In adatom on free-standing 1L 1H-MoS2 with one V_Mo point defect by RPBE on r2SCAN+rVV10 geometries (remark: not checked against measurements; a trap on the path costs more to leave; leaving the opening costs more) → barrier to pass through the sheet from where it lands 0.11 eV